Computed values

GeSnSe₂ in P4/mmm, tetragonal | PBEsol (remark: without LO-TO splitting) | top zone-centre optical mode: 122 cm⁻¹